{"compound": "D022-TiGa3", "space_group": "I4/mmm", "system": "+1.6% biaxial strain in the (100) plane", "method": "DFT-LDA", "calculated band gap [eV]": 0.0, "observed": "unstrained TiGa3 (tetragonal, I4/mmm): band gap = 0 eV (a metal, no gap)"}
{"compound": "AlPO4", "space_group": "I-4", "method": "GGA-PBEsol", "remark": "without LO-TO splitting", "highest zone-center phonon [cm⁻¹]": 1093}
{"compound": "vacancy-ordered double perovskite PdRb2I6", "method": "PET-OMat-S (machine-learned potential)", "formation energy [eV per atom]": -0.9}
{"compound": "NbTaO5", "space_group": "I4mm", "method": "GGA-PBEsol", "formation energy [eV per atom]": -2.7}